1. rhombohedral CBrAs [R3m, #160]: r2SCANh theoretical band gap 3.90 eV
2. Sc2Al3BN6 [R3]: SOGGA theoretical band gap 3.07 eV
3. monoclinic SnCu2Te3 [Cc, #9], -3% uniaxial strain along [001]: DFT (PBEsol) density of states within about 0.4 eV of the Fermi level 0.265 states/eV per atom, energy relative to the unstrained cell 4.624 meV/atom, uniaxial stress, positive in tension -1.693 GPa
4. tetragonal Cu4KAs3 [P4/mmm, #123]: DFT (r2SCAN) density 5.701 g/cm³, mean distance to the nearest neighbour 2.529 Å, lattice constant a 4.009 Å, lattice constant c 9.388 Å, mean distance from the Cu site to its 4 nearest neighbours 2.429 Å